First-principles data

ωB97M-V/SMD//B3LYP-D4 predicts that the reaction of H3PO4 with Hf(OH)3–OHf(OH)3 (model compound for HfO2) that cleaves the Hf–O linkage in aqueous solution (1 M etchant, 2 more waters treated explicitly, bond from the metal to the incoming group forms first) (remark: this method missed its lab check; the change with temperature is unreliable; the metal has fewer neighbors than in many solids, so may react far more easily than its film; the metal may hold too few waters; ωB97M-V's barriers on metals are below measured ones; forms with a further bridge, which can be much lower, were left out) has a Gibbs energy of activation at 80 °C taken as the largest increase from the reactants or any preceding minimum of 52.2 kJ mol⁻¹, a lg(k/s⁻¹) per bond from Eyring theory at 80 °C and c(etchant) = 1 mol/L of 5.1, a Gibbs energy of activation at 160 °C taken as the largest increase from the reactants or any preceding minimum of 52.6 kJ mol⁻¹ and a lg(k/s⁻¹) per bond from Eyring theory at 160 °C and c(etchant) = 1 mol/L of 6.6.
ωB97M-V/SMD//B3LYP-D4 gives the H3PO4-mediated cleavage of the Si–N bond in the Si-rich SiN_x cluster Si(SiH3)3–NHSiH3 in aqueous solution (3 additional explicit water molecules, 1 M etchant, direct pathway without adduct formation) (remark: this method missed its lab check; the change with temperature is unreliable; rough, as its top isn't a saddle; ωB97M-V's Si-N barriers are far below those from measured etch rates) a Gibbs energy of activation at 80 °C taken as the largest increase from the reactants or any preceding minimum of 67.8 kJ mol⁻¹, a lg(k/s⁻¹) per bond from Eyring theory at 80 °C and c(etchant) = 1 mol/L of 2.8, a Gibbs energy of activation at 160 °C taken as the largest increase from the reactants or any preceding minimum of 84.1 kJ mol⁻¹ and a lg(k/s⁻¹) per bond from Eyring theory at 160 °C and c(etchant) = 1 mol/L of 2.8.